TaNb<sub>8</sub>(100) (I4/mmm, No. 139), 14.7 Å film by r2SCAN => specific surface energy 2.43 J/m2
In<sub>2</sub>BP<sub>3</sub>(100) (I-4m2, No. 119), 7.5 Å film by PBEsol => specific surface energy 0.59 J/m2